Calculated properties

Sn3GeS4Se4, nanosheet; revPBE (remark: doubtful: it includes the strain energy of another functional's geometry); energy of mixing from SnSSe and GeSSe as such sheets: 13.11 meV/atom
SnGeS2Se2, nanosheet; GGA-PBE (remark: doubtful: the cell and its end members may not have kept one structure); energy of mixing from SnSSe and GeSSe as such sheets: 18.94 meV/atom